Calculated properties

With ωB97M-V//ωB97X-D3(BJ), we obtain for the gas-phase dissociative ionization e⁻ + WF3Cl3 → WF3Cl2⁺ + Cl + 2 e⁻ (remark: not checked against measurements) a thermochemical onset at 0 K of 11.36 eV.
Calculations on an O atom (bonded to 1 In and 2 Zn; to 1 In and 3 Zn without the defect; 2.70 Å from the defect) at interstitial H (charge -1; as a hydroxyl; nearest metals Zn at 2.5 Å, Zn at 2.5 Å, Zn at 2.6 Å, Zn at 2.6 Å and In at 2.7 Å) in amorphous indium-zinc oxide (1:2 In:Zn) with r²SCAN (remark: not checked against measurements; a learned potential made the glass; it may ionize in a larger cell; metals trap two of the electrons, and in HSE06 such forms are almost never as stable as charge +1; without the cell's charged background, about 0.2 eV higher per unit of positive charge; with the core hole its sign may differ) yield an initial-state O 1s core-level binding energy shift relative to the O average in the defect-free film of -0.37 eV and a change in the atom's initial-state O 1s binding energy on introducing the defect of -0.52 eV.
With DD-PBE0 on HSE06 geometries, we obtain for mercury replacing gallium in ZnGaInO<sub>4</sub> (space group P2/m) (Ga and Zn ordered in rows, charge 0, spin 1/2, about Cs symmetry, nucleus: Hg with 5 O at 2.09 to 2.21 Å, part of the defect, 2.18 Å from the atom with the most spin) a net spin within the atom's Voronoi cell of 0.193 electrons.
Calculations on an O atom (bonded to 2 In and 1 Ga; 3.41 Å from the defect) at interstitial H (charge -1; as a hydroxyl; nearest metals Ga at 2.4 Å, Zn at 2.4 Å, Ga at 2.6 Å, In at 2.8 Å and Zn at 2.9 Å) in a-In–Ga–Zn–O with cation ratio In:Ga:Zn = 2:2:1 with r²SCAN (remark: not checked against measurements; a learned potential made the glass; it may ionize in a larger cell; metals trap two of the electrons, and in HSE06 such forms are almost never as stable as charge +1; without the cell's charged background, about 0.2 eV higher per unit of positive charge; with the core hole its sign may differ) yield an initial-state O 1s core-level binding energy shift relative to the O average in the defect-free film of -0.25 eV and a change in the atom's initial-state O 1s binding energy on introducing the defect of -0.54 eV.
With HSE06 ΔSCF on r2SCAN geometries, we obtain for titanium replacing hafnium in monoclinic HfO<sub>2</sub> (charge 0, atom: O with 1 Ti at 1.89 Å and 2 Hf at 2.11 to 2.18 Å, 1.9 Å from the defect) (remark: such values missed their lab check) an oxygen 1s core-electron binding energy minus its value at the same site in the defect-free lattice of 0.13 eV and an O 1s core-level binding energy shift relative to the average over O sites in the perfect crystal of -0.12 eV.
With r2SCAN-D4//ωB97X-D3(BJ), we obtain for the gas-phase dissociative ionization e⁻ + GeCl2(NMe2)2 → GeCl(NMe2)2⁺ + Cl + 2 e⁻ (remark: not checked against measurements) a thermochemical onset at 0 K of 10.48 eV.
With HSE06 on r2SCAN+rVV10 geometries, we obtain for α-PbO2-type TiO2 with 1 La for Ti and 1 F for O in 16 formula units (lowest arrangement found, stress-free, space group P1) (remark: not checked against measurements; the α-PbO2-type cell is partly reconstructed; the α-PbO2-type cell's phonons weren't tested) a calculated band-gap energy of 4.18 eV.
Calculations on the gas-phase DI channel e⁻ + SiH<sub>2</sub>(AsH<sub>3</sub>) → 2e⁻ + SiH(AsH<sub>3</sub>)⁺ + H with CCSD(T)//ωB97X-D3(BJ) (remark: not checked against measurements) yield a thermochemical onset at 0 K of 10.04 eV.
With PBE0-D3(BJ), we obtain for the gas-phase reaction CH3C(NH)NH2 → CH3CN + NH3 (remark: the same calculation in ωB97M-V missed its lab check on main-group barriers) an Eyring activation enthalpy at 298 K (single step) of 262.7 kJ/mol and an activation entropy ΔS‡ at 298 K, 1 bar, one step of -7 J/(mol K).
With transition-state theory on HSE06-D3(BJ)//r2SCAN+rVV10, we obtain for the reaction [C2H3O2]* + MoO2Cl2 → Cl* + [C2H3O2]MoO2Cl* at a full inhibitor layer of acetic acid (bound by AcOH + OH* → C2H3O2* + H2O; 5.7 per nm²), less one molecule per cell, on wurtzite CoO(0001) with 5.7 bridging OH per nm² (a model of native cobalt oxide) (10 Pa gas pressure, 1.40 nm² cell) (remark: not checked against measurements; from a constrained structure, not a true saddle; the product can fall back, so it assumes a further step that takes 1 s; with estimated vibrations) a log10 of the net rate per site in s⁻¹ at 250 °C, for this reaction in the absence of competing ones of -8.3, a log10 of the net rate per site in s⁻¹ at 400 °C, for this reaction in the absence of competing ones of -6.6 and a log10 of the net rate per site in s⁻¹ at 550 °C, for this reaction in the absence of competing ones of -7.5.
With r2SCAN+rVV10, we obtain for ZrCl4 adsorbed on Si(100)-(2×1), with one H on each dimer atom (coverage 0.85 per nm², intact) an adsorbate net charge from Bader analysis of -0.05 e and a vacuum level shift ΔE<sub>vac</sub> due to adsorption of 0.40 eV.
With transition-state theory on HSE06-D3(BJ)//r2SCAN+rVV10, we obtain for the reaction [C4H9O3P]H* + Ru(EtCp)2 → [C4H9O3P]Ru(EtCp)* + EtCpH (Ru(EtCp)2 = bis(ethylcyclopentadienyl)ruthenium) at a full inhibitor layer of butylphosphonic acid (bound by BuPO3H2 + OH* → PC4H10O3* + H2O; 5.4 per nm²), less one molecule per cell, on amorphous Al2O3 with 7.2 OH per nm² (1.11 nm² cell, gas at 10 Pa) (remark: not checked against measurements; one patch of a glass that a learned potential made; the reference layer relaxed to a lower form; the slab has a lower form; with estimated vibrations) an Arrhenius E<sub>a</sub> of the reaction from the adsorbed state at 250 °C of 2.54 eV, a log10 of the surface reaction rate constant relative to the adsorbed state, k in s⁻¹, T = 250 °C of -12.6, a log10 of the rate constant of the reverse reaction in s⁻¹ at 250 °C of 6.3, an Arrhenius activation energy of the gaseous product's desorption step, 250 °C of 0.41 eV, a log10(k<sub>des</sub>/s⁻¹) of the gaseous product at 250 °C of 13.0 and a log10 of the reaction probability at 250 °C of -24.1.